DFT results

Crystal; Symmetry; Theory; Remark; Enthalpy of mixing ΔH_mix with respect to pure R-3 silicon and R-3 tin [meV atom⁻¹]
SnSi3; P1; DFT-LDA; doubtful: it includes the strain energy of another functional's geometry; 83.80